Q: What does DFT (r2SCAN) give for BaAg$_{2}$BS$_{4}$ (I$\bar{4}$2m, No. 121)?
A: The electrons per atom (filled shells, Ag 4d) is 9.7, the band centre from the Fermi level (filled shells, Ag 4d) is -3.80 eV, the electrons per atom (filled shells, Ba 5p) is 6.0, the band centre from the Fermi level (filled shells, Ba 5p) is -12.23 eV, the electrons per atom (filled shells, B 2p) is 2.3 and the electrons per atom (filled shells, S 3p) is 4.8.